{"compound": "BiSbTe3", "space_group": "R3m", "method": "PBE+D3(BJ)", "lattice constant a [Å]": 4.322, "lattice constant c [Å]": 29.98, "density [g/cm³]": 7.331, "mean distance to the nearest neighbour [Å]": 3.058}